Simulation summary

With r²SCAN+rVV10, we obtain for KLiTiSe3 (C2/c) a u_rms(K) along a at 298 K of 0.169 Å, an RMS atomic displacement (K, b axis, 298 K) of 0.167 Å, a root-mean-square displacement of potassium along the c axis at 298 K of 0.154 Å, a u_rms(Li) along a at 298 K of 0.202 Å, an RMS atomic displacement (Li, b axis, 298 K) of 0.146 Å and a root-mean-square displacement of lithium along the c axis at 298 K of 0.206 Å.

With r²SCAN, we obtain for Zn2MoO4(SeO3) (P2_1) a u_rms(Zn) along a at 298 K of 0.097 Å, an RMS atomic displacement (Zn, b axis, 298 K) of 0.111 Å, a root-mean-square displacement of zinc along the c axis at 298 K of 0.111 Å, a u_rms(Mo) along a at 298 K of 0.095 Å, an RMS atomic displacement (Mo, b axis, 298 K) of 0.115 Å and a root-mean-square displacement of molybdenum along the c axis at 298 K of 0.098 Å.